First-principles data

Sc-Al-Bi compound Sc5Al2Bi (I4/mcm, #140) by DFT (r2SCAN) -> interband ε2 (3 eV) 11, interband ε2 (5 eV) 7.4
Mg-Ag-In compound Mg2Ag7In2 (Imm2, #44) by DFT (r2SCAN) -> interband ε2 (3 eV) 6.2, interband ε2 (5 eV) 2.8
lanthanum nickel rhodium antimonide (La2NiRh3Sb4) (P-4m2, #115) by DFT (r2SCAN) -> interband ε2 (0.5 eV) 59, interband ε2 (0.75 eV) 32, interband ε2 (1 eV) 24, interband ε2 (1.25 eV) 19, interband ε2 (1.5 eV) 14, interband ε2 (2 eV) 13
Nb-Mn-Ni-Ir compound NbMnNiIr (Pmmm, #47) by DFT (r2SCAN) -> interband ε2 (0.5 eV) 33, interband ε2 (0.75 eV) 27, interband ε2 (1 eV) 29, interband ε2 (1.25 eV) 33, interband ε2 (1.5 eV) 36, interband ε2 (2 eV) 41
Ca-La-Zn compound CaLa3Zn4 (P4/mmm, #123) by DFT (r2SCAN) -> interband ε2 (0.5 eV) 76, interband ε2 (0.75 eV) 46, interband ε2 (1 eV) 31, interband ε2 (1.25 eV) 27, interband ε2 (1.5 eV) 23, interband ε2 (2 eV) 20
Ni8Ge2P (Immm, #71) by DFT (r2SCAN) -> interband ε2 (3 eV) 8.1, interband ε2 (5 eV) 8.2
yttrium titanium germanide (YTiGe3) (P6_3/mmc, #194) by DFT (r2SCAN) -> interband ε2 (3 eV) 21, interband ε2 (5 eV) 11
Hf-Nb-Rh compound Hf2Nb2Rh (I4/mmm, #139) by DFT (r2SCAN) -> interband ε2 (0.5 eV) 86, interband ε2 (0.75 eV) 63, interband ε2 (1 eV) 49, interband ε2 (1.25 eV) 39, interband ε2 (1.5 eV) 28, interband ε2 (2 eV) 23